First-principles data

[r2SCAN+rVV10] TaAs2 (10-1) [C2/m] grown on NbAs2 (10-1) [C2/m], coincidence cell 2: work of separation = 2.70 J/m², shortest distance across = 2.67 Å, contact potential = -0.0481 eV
[r2SCAN+rVV10] Ag (100) [Fm-3m] grown on LaVO4 (011) [P2_1/c] (remark: this method failed a lab check: work of separation): work of separation = 0.468 J/m²
[r2SCAN+rVV10] Na (110) [Im-3m] grown on NiMnSb (110) [F-43m], coincidence cell 2: work of separation = 1.31 J/m², shortest distance across = 3.07 Å, contact potential = -1.58 eV
[r2SCAN+rVV10] P4/nmm LaOF(101) on F-43m GaAs(111)B, fit 2: work of separation = 0.874 J/m², shortest distance across = 1.82 Å, interface dipole = -1.23 eV